r²SCAN gives Li4Si2Sr3 in C2/m an average distance from the Li site to its 3 nearest neighbors of 2.863 Å.